First-principles data

Ca2BN2Br (R-3m) | DFT (PBE) | density 2.91 g/cm³ | energy above competing phases -44 meV/atom | cohesive energy 5.10 eV/atom
ZrCuAl (Imma, No. 74) | DFT (r2SCAN) | theoretical band gap 0.00 eV
NaTl2ScF6 (Fm-3m, No. 225) | DFT (r2SCAN) | density 6.24 g/cm³ | energy above competing phases -44 meV/atom
cubic ceric oxide | DFT (PBE) | net magnetic moment 0.00 μB/atom
NiBr2Cl2 (P-3m1, No. 164), start: HSE06 | DFT (HSE06) | band gap of the HSE06 run from which G0W0 starts 0.99 eV
LiUNbO6 (P21/c, No. 14) | DFT (r2SCAN) | net magnetic moment 0.00 μB/atom
LiCl·6H2O (I-4, No. 82) | r2SCAN+D3 | formation energy -1.14 eV/atom
lithium metavanadate (LiVO3) (Cmce, No. 64) | PBEsol, harmonic | lowest optical phonon at Γ (negative if imaginary) by PBEsol 48 cm⁻¹ | highest phonon at Γ without the LO shift by PBEsol 1014 cm⁻¹ | lowest phonon among the waves that double the cell (negative if imaginary) by PBEsol 28 cm⁻¹ | most imaginary phonon (negative, or 0 if there is none) by PBEsol 0 cm⁻¹ | top of the phonon spectrum by PBEsol 1065 cm⁻¹ | mean phonon frequency by PBEsol 404 cm⁻¹
CsHoS2 (P63/mmc) | hybrid DFT (HSE06) (remark: 4f levels left out) | theoretical least direct gap 3.68 eV
LiFe6Sn2Ge4 (P6/mmm, No. 191) | DFT (r2SCAN) | theoretical band gap 0.00 eV
NiMnFeO4 (Imma, No. 74) | r2SCAN+rVV10 | volume 10.1 Å³/atom
Ba6Ni3N (P-3m1, No. 164) | DFT (r2SCAN) | volume 36.9 Å³/atom